Calculated properties

crystal  space group  functional  calculated band gap E_g [eV]
Y5Rh2Ag  I4/mcm, #140  r2SCAN meta-GGA  0.0